First-principles data

compound & symmetry & system & method & remark & result \\
\hline
ordered Hg0.5Zn0.5S & - & (11-20)-cut slab, ~8 Å thick, indexed on the ordered crystal's axes & HSEsol & - & ionization potential 6.50 eV \\
Ir8Pd(001) surface & I4/mmm & 3.8 Å thin film & BEEF-vdW & doubtful: it includes the strain energy of another functional's geometry & surface energy 2.69 J/m² \\
MnNi3 & P63/mmc & Cd substitutional on Mn, 1 of 6 replaced & DFT (r2SCAN) & - & substitution energy 1.50 eV \\
BaZnSi & P63/mmc & (11-20) surface, 6.4 Å film & hybrid DFT (HSE06) & doubtful & theoretical smallest direct gap 0.406 eV \\